## clean Cu(111), tetrakis(dimethylamido)hafnium adsorbed on a full inhibitor layer of 1-hexyne (bound by BuCCH → C6H9* + ½ H2; 6.1 per nm²), 10 Pa gas pressure, 1.48 nm² cell
transition-state theory on rev-vdW-DF2//r2SCAN+rVV10 results
remark: not checked against measurements; with estimated vibrations
log10 of the equilibrium fractional coverage by the intact molecule at 250 °C, ignoring reactions: -12.3

## a-WO₃ with 4.1 OH/nm² (W native oxide model), HfCl4 adsorbed on a full inhibitor layer of bis(dimethylamino)dimethylsilane (bound by SiMe2(NMe2)2 + 2 H* → SiC4H13N* + C2H7N; 2.0 per nm²), less one molecule per cell,, 10 Pa gas pressure, 1.46 nm² cell
transition-state theory on HSE06-D3(BJ)//r2SCAN+rVV10 results
remark: not checked against measurements; one patch of a glass that a learned potential made; with estimated vibrations
log10 of the equilibrium fractional coverage by the intact molecule at 250 °C, ignoring reactions: 0.0

## clean W(110), SiH3(NSi2H6) adsorbed on a full inhibitor layer of (dimethylamino)trimethylsilane (bound by SiMe3(NMe2) → SiC5H14N* + ½ H2; 2.0 per nm²), less one molecule per cell,, 10 Pa gas pressure, 1.48 nm² cell
transition-state theory on rev-vdW-DF2//r2SCAN+rVV10 results
remark: not checked against measurements; with estimated vibrations
log10 of the equilibrium fractional coverage by the intact molecule at 250 °C, ignoring reactions: 0.0

## a-SiO₂ (4.1 OH/nm²), HfCl4 adsorbed on a full inhibitor layer of methanesulfonic acid (bound by MeSO3H + OH* → CH3SO3* + H2O; 3.4 per nm²), 10 Pa gas pressure, 1.45 nm² cell
transition-state theory on r2SCAN+rVV10 results
remark: not checked against measurements; one patch of a glass that a learned potential made; the slab has a lower form; with estimated vibrations
log10 of the equilibrium fractional coverage by the intact molecule at 250 °C, ignoring reactions: -2.2

## amorphous Si3N4 with 4.3 NH2 and 4.3 NH per nm², tris(dimethylamino)(methyl)silane adsorbed, 1.16 nm² cell, gas at 10 Pa
transition-state theory on r2SCAN+rVV10 results
remark: not checked against measurements; one patch of a glass that a learned potential made; the slab has a lower form
log10 of the equilibrium fractional coverage by the intact molecule at 250 °C, ignoring reactions: -7.5

## a-Al₂O₃ (7.2 OH/nm²), MoO2Cl2 adsorbed on a full inhibitor layer of hexamethyldisilazane (bound by SiMe3(NHSiMe3) + H* → SiC3H9* + SiC3H11N; 2.7 per nm²), less one molecule per cell,, 10 Pa gas pressure, 1.11 nm² cell
transition-state theory on HSE06-D3(BJ)//r2SCAN+rVV10 results
remark: not checked against measurements; one patch of a glass that a learned potential made; the slab has a lower form; with estimated vibrations
log10 of the equilibrium fractional coverage by the intact molecule at 400 °C, ignoring reactions: -4.3

## Cl-terminated monoclinic HfO₂(1̄11) (2.3 terminal and 6.9 bridging Cl nm⁻²), MoOCl4 adsorbed, 10 Pa gas pressure, 1.31 nm² cell
transition-state theory on HSE06-D3(BJ)//r2SCAN+rVV10 results
remark: not checked against measurements; includes the strain of a crowded layer
log10 of the equilibrium fractional coverage by the intact molecule at 250 °C, ignoring reactions: -5.6

## bare TiN(100), tetrakis(dimethylamido)molybdenum adsorbed on a full inhibitor layer of bis(dimethylamino)dimethylsilane (bound by SiMe2(NMe2)2 → SiC4H12N* + C2H6N*; 1.1 per nm²), less one molecule per cell,, 1.78 nm² cell, gas at 10 Pa
transition-state theory on rev-vdW-DF2//r2SCAN+rVV10 results
remark: not checked against measurements; with estimated vibrations
log10 of the equilibrium fractional coverage by the intact molecule at 250 °C, ignoring reactions: 0.0